[PET-OMAD-S (machine-learned potential)] Mg2Cd3STe4 (Imm2): K_0 = 41 GPa
[PBEsol] Mo5W2V (I4/mmm): K_0 = 281 GPa
[MACE-MPA-0 (machine-learned potential)] Zn2SrBaGe2 (P-3m1): K_0 = 44 GPa
[MACE-MPA-0 (machine-learned potential)] SnMg6O8 (Fm-3m): K_0 = 128 GPa
[PET-OMat-S (machine-learned potential)] AgTaWMo (Pm): K_0 = 185 GPa
[PET-OMAD-S (machine-learned potential)] Al2CaTe4 (I422): K_0 = 29 GPa
[MACE-MPA-0 (machine-learned potential)] Ga3InP2Sb2 (C2): K_0 = 58 GPa
[PET-OMat-S (machine-learned potential)] Al9Cu2Sr (P6/mmm): K_0 = 67 GPa
[PET-MAD-S 1.6 (machine-learned potential)] In3Na2Cl5 (C2/m): K_0 = 17 GPa
[PET-OMAD-S (machine-learned potential)] LaTlS2 (R3m): K_0 = 45 GPa
[r2SCAN] GaAlN2 (Pmc21): K_0 = 205 GPa
[PET-OMat-S (machine-learned potential)] GaAl4P2As3 (I-4m2): K_0 = 71 GPa
[MACE-MPA-0+D3(BJ) (machine-learned potential)] TaNa7O6 (R3): K_0 = 70 GPa
[HSE06] Au2Ca2PSb (P3m1): K_0 = 60 GPa
[PBEsol] PtIrScMg (P4mm): K_0 = 155 GPa
[PBEsol] SnInCaH (P3m1): K_0 = 41 GPa
[PBEsol] Al6As5Sb (P3m1): K_0 = 68 GPa
[PET-OMat-S+D3(BJ) (machine-learned potential)] MgCdZn2O4 (P3m1): K_0 = 117 GPa
[PET-OMat-S (machine-learned potential)] InZr4SiN2 (P-6m2): K_0 = 136 GPa
[PET-OMat-S (machine-learned potential)] InNi2Sn (P4/mmm): K_0 = 113 GPa
[MACE-MPA-0 (machine-learned potential)] Al2In4N3P3 (C222): K_0 = 98 GPa
[PET-OMAD-S (machine-learned potential)] Ga2Sc6C (Fm-3m): K_0 = 74 GPa
[SevenNet-l3i5 (machine-learned potential)] AlFe2Zr2 (Immm): K_0 = 126 GPa
[PET-OMAD-S (machine-learned potential)] ZnCd3SeTe3 (Pmm2): K_0 = 44 GPa